First-principles data

* ZrSn3Se8 (P2/m): r2SCAN+rVV10 theoretical electronic band gap 0.29 eV
* scheelite-type BaWO4 (I41/a), Gd substituting for Ba, 1 in 4: r²SCAN substitution energy E_sub 1.18 eV
* CaI2, 2D sheet: r2SCAN+rVV10 CBM depth below vacuum 2.67 eV
* AmP (Fm-3m), (110) surface, 10.0 Å film: PBEsol surface energy 1.41 J/m^2
* ZnSnF6 (R-3), (10-10) surface, 6.0 Å film: HSE06 theoretical minimum vertical band gap 4.667 eV
* NaTbSe2 (R-3m), (11-20) surface, 8.2 Å film: HSE06 (remark: doubtful: this k-mesh is coarse for a metal) CBM depth below vacuum 2.49 eV
* AlSiO3 (P-31m), (10-10) surface, 4.1 Å film: r2SCAN+D4 surface energy 1.72 J/m^2
* KScSe2 (R-3m), (11-20) surface, 7.9 Å film: PBEsol surface energy 0.51 J/m^2
* Ba3Ca3As2P4 (P-62m), Lu substituting for Ba, 11.1% Lu: r²SCAN lattice parameter a 8.032 Å, lattice constant c 6.183 Å, average distance from the dopant site to its 6 nearest neighbors 2.991 Å, change in average atomic volume -2.645 %
* Ag2RhCl6 (R-3), neutral O interstitial, 36-atom cell, from the pure elements: HSE06+D3(BJ) (remark: doubtful: it includes the strain energy of another functional's geometry) formation energy E_f 3.14 eV
* scheelite-type CaMoO4 (I41/a), W atom occupying a Ca lattice site, 1 in 4: optPBE-vdW substitution energy E_sub 7.80 eV
* Ga3PAs2 (C2221): HSE06 lattice parameter a 5.610 Å, b-axis length 16.82 Å, lattice constant c 5.608 Å, theoretical density 4.896 g cm⁻³, nearest-neighbor distance averaged over all atoms 2.404 Å, shortest interatomic distance 2.379 Å